First-principles data

monoclinic Fe3CoNi4 (space group C2/m, no. 12) by MACE-MPA-0 (machine-learned potential) (remark: without LO-TO splitting) -> highest optical phonon frequency at Γ 249 cm^-1
orthorhombic SrV10O15 (space group Cmce, no. 64), +3% uniaxial deformation along [010] by r2SCAN meta-GGA (remark: doubtful; without LO-TO splitting) -> highest optical phonon frequency at Γ 616 cm^-1
Ta7Co (space group I4/mmm) by PET-OMat-S (machine-learned potential) (remark: without LO-TO splitting) -> highest optical phonon frequency at Γ 179 cm^-1
tetragonal Zn4NiCuGa2 (space group P4/mmm, no. 123) by PET-OMat-S (machine-learned potential) (remark: without LO-TO splitting) -> highest optical phonon frequency at Γ 227 cm^-1